Simulation summary

C₁₂H₁₁N₃O₃ (space group P1̄) by r²SCAN+rVV10 => electrons per atom (filled shells, C 2p) 2.7, band centre from the valence band top (filled shells, C 2p) -4.61 eV, electrons per atom (filled shells, H 1s) 0.7, band centre from the valence band top (filled shells, H 1s) -5.10 eV, electrons per atom (filled shells, O 2p) 4.5, band centre from the valence band top (filled shells, O 2p) -3.11 eV
Sc-Ru-Cu compound Sc₄RuCu₂ (space group R3̄m) by DFT-r2SCAN => electrons per atom (filled shells, Sc 3d) 1.9, band centre from the Fermi level (filled shells, Sc 3d) -1.81 eV, electrons per atom (filled shells, Ru 4d) 7.6, band centre from the Fermi level (filled shells, Ru 4d) -2.16 eV, electrons per atom (filled shells, Cu 3d) 9.6, band centre from the Fermi level (filled shells, Cu 3d) -3.62 eV
CsGeH₃ (space group Pnma) by DFT-r2SCAN => electrons per atom (filled shells, Cs 5p) 6.0, band centre from the valence band top (filled shells, Cs 5p) -8.22 eV, electrons per atom (filled shells, Ge 4s) 1.5, band centre from the valence band top (filled shells, Ge 4s) -6.85 eV, electrons per atom (filled shells, Ge 4p) 2.8, band centre from the valence band top (filled shells, Ge 4p) -2.02 eV
AgCoS2 (space group R-3m) by DFT-r2SCAN => electrons per atom (filled shells, Ag 4d) 9.8, band centre from the valence band top (filled shells, Ag 4d) -4.14 eV, electrons per atom (filled shells, Co 3d) 7.6, band centre from the valence band top (filled shells, Co 3d) -1.81 eV, electrons per atom (filled shells, S 3p) 4.6, band centre from the valence band top (filled shells, S 3p) -3.83 eV